- PF_ads → F_ads + P_ads on RhAl(110), Al/Rh-terminated: RPBE//rev-vdW-DF2 (remark: the path may rise further; only an estimate, as no saddle converged) activation barrier relative to the adsorbed reactant 0.15 eV
- dissociation of adsorbed SiH2F into adsorbed SiH2 and F on Mo(110): RPBE//rev-vdW-DF2 activation barrier relative to the adsorbed reactant 0.83 eV
- the reaction cyclo[CCHCHCHCH]* → CHCHCHCHC* on Al/Ir-terminated IrAl(110): RPBE//rev-vdW-DF2 activation barrier relative to the adsorbed reactant 1.01 eV
- surface reaction SiN(ads) → N(ads) + Si(ads) on Ru(10-15): rev-vdW-DF2 (remark: this method missed its lab check) activation barrier relative to the adsorbed reactant 0.77 eV